{"formula": "C4H8N2O2S", "sg": "P-1", "xc": "HSE06+D3", "remark": "doubtful", "conduction-band effective mass [m_e]": 3.07}